{"formula": "InAs1−xSbx (x = 0.3125)/InxAl1−xAs (x = 0.8125) interface (substrate: GaSb(001))", "xc": "HSE06 + SOC", "conduction-band offset (second layer minus the first layer) [eV]": 0.081, "valence-band offset (first layer minus the second layer) [eV]": 0.349, "calculated band gap of the first layer [eV]": 0.097}
{"formula": "Ge/Zn0.5Mg0.5S0.625Te0.375 interface (substrate: Ge(110))", "xc": "HSE06 + SOC", "remark": "this method failed a lab check: barrier for electrons", "conduction-band offset (second layer minus the first layer) [eV]": 0.301}